Calculated properties

We ran optB86b-vdW on MgCd2S3 (#71) and found that its calculated energy gap is 0.6 eV.

When Sr2AgZn (#38) is calculated with rev-vdW-DF2, the bulk modulus B_0 is 28 GPa.

When SiSn (#156) (ε_biax = -1.2% in the (10-10) plane) is calculated with SevenNet-0 (machine-learned potential), the cell volume per atom is 27 Å^3/atom.

When CaLaSi2 (#63) is calculated with DFT (PBEsol), the E_f is -0.7 eV atom⁻¹.

When Sc2CdGa3 (P3m1) is calculated with PBEsol+SOC, the DOS near E_F (about ±0.2 eV) is 0.446 states/eV per atom.

We ran hybrid DFT (HSE06) on Ba2CaPbSe4 (P2/m) and found that its calculated smallest direct gap is 2.931 eV.

We ran DFT (r2SCAN) on AlInO2 (#107) (uniaxial strain ε = -2% along [110]) and found that its lowest ω_opt(Γ) (< 0 if imaginary) is 204.9 1/cm, its average ε_∞ is 4.507 and its direction-averaged n(0) is 2.123.

We ran PET-OMAD-S (machine-learned potential) on lithium aluminum disulfide (#122) and found that its Hill shear modulus is 21.44 GPa, its E_VRH is 55.64 GPa, its C11 is 65.95 GPa, its C12 is 29.20 GPa, its C13 is 39.90 GPa and its C33 is 64.14 GPa.

When Al3BP3As (#25) (ε_biax = +1.5% in the (001) plane) is calculated with DFT (PBEsol) (remark: without LO-TO splitting), the ω_max(Γ) is 628 1/cm.

We ran r²SCAN+D3(BJ) on CdZn3S4 (Pmm2) (remark: doubtful: it includes the strain energy of another functional's geometry) and found that its E_f is -1.0 eV atom⁻¹.

When Mo2Si (#140) is calculated with r²SCAN+SOC, the E_f is -0.3 eV atom⁻¹.

When NaK2Br3 (#139) (lattice fixed to that of NaK2Cl3) is calculated with DFT (r2SCAN), the static ε_r is 5.

We ran DFT (LDA) on HfRuSn (#216) and found that its bulk modulus B_0 is 161 GPa.

We ran r²SCAN+rVV10 on Cd2HgZnTe4 (#25) and found that its hole effective mass (harmonic mean over directions) is 0.167 m0.

We ran hybrid DFT (HSE06) on InGaAl2P2Sb2 (#3) (ε_biax = +2.4% in the (001) plane) and found that its calculated smallest direct gap is 0.793 eV, its energy difference ΔE with respect to the unstrained lattice is 9.034 meV atom⁻¹ and its mean in-plane stress (negative in compression) is 2.279 GPa.

We ran DFT (PBEsol) on Ti2TaPd3Ge3 (Amm2) (remark: doubtful) and found that its dimensionless electron–phonon coupling λ_el-ph is 0.269 and its average distance an electron travels between collisions at 300 K is 3.997 nm.

When Fr2LuAgBr6 (#225) (uniaxial strain ε = -0.75% along [110]) is calculated with B1WC, the calculated smallest direct gap is 4.430 eV.

We ran PET-MAD-S 1.6 (machine-learned potential) on Al7AsSb6 (R3m) and found that its E_f is -0.3 eV atom⁻¹.

When HfNbSi2O7 (#5) (lattice fixed to that of HfVSi2O7) is calculated with DFT (PBEsol) (remark: without LO-TO splitting), the ω_max(Γ) is 1221 1/cm.

When LiCuGa2Se4 (#82) (uniaxial strain ε = +1.5% along [110]) is calculated with DFT (r2SCAN), the lowest ω_opt(Γ) (< 0 if imaginary) is 67.80 1/cm, the average ε_∞ is 7.104 and the direction-averaged n(0) is 2.665.

We ran hybrid DFT (HSE06) on CsCaTlF4 (#107) and found that its lowest ω_opt(Γ) (< 0 if imaginary) is -57.73 1/cm.

We ran DFT (r2SCAN) on HfNbSi2C4 (P3m1) and found that its calculated energy gap is 0.0 eV.

When In2Ga4AlSb7 (#44) is calculated with r²SCAN+rVV10, the cell volume per atom is 30 Å^3/atom.

When ZrPtGe (F-43m) is calculated with hybrid DFT (HSE06), the calculated energy gap is 1.6 eV.